Computed values

Formula	Space group	Case	Theory	Remark	Result
bare Cu(111) surface	-	N atom (bonded to 2 C and Si) of intact adsorbed (di-sec-butylamino)silane, surface coverage 1.14 nm⁻²	r2SCAN ΔSCF on r2SCAN+rVV10 geometries	its lab check passed, but had no case like this	N 1s core-level binding energy relative to EF (calibrated against one experimental peak) 398.13 eV
gaseous FSO3H	-	name: fluorosulfonic acid	binary-encounter-Bethe (BEB) theory on G0W0 levels//ωB97X-D3(BJ)	not checked against measurements	total electron-impact ionization cross section Q_ion(200 eV) 7.21 Å²; total electron-impact ionization cross section Q_ion(500 eV) 4.64 Å²; total electron-impact ionization cross section Q_ion(1000 eV) 2.92 Å²
hydrogen-passivated Si(100)-2×1 surface with a single H on every dimer atom	-	surface Si atom (bonded to H and 3 Si, and to Cu of the adsorbate; level with the adsorbate-free surface's top heavy atom) beside the adsorbed product of the step Si-H* + Cu(hfac)2 → Si-Cu(hfac)* + Hhfac, surface coverage 0.85 nm⁻²	r2SCAN on r2SCAN+rVV10 geometries	the product may have lower forms	net Bader charge of the silicon atom in the ground state 0.53 e; Bader atomic charge q(Si) in the core-hole final state, hole charge counted -0.67 e
monoclinic HfO2	P2_1/c	complex of Hf-site Sn and Hf-site W, charge +1, spin 1/2, about C1 symmetry, nucleus: Hf with 7 O at 2.04 to 2.29 Å, 3.42 Å from the atom with the most spin	DD-PBE0 on HSE06 geometries	-	atomic spin population (Voronoi partitioning) 0.005 electrons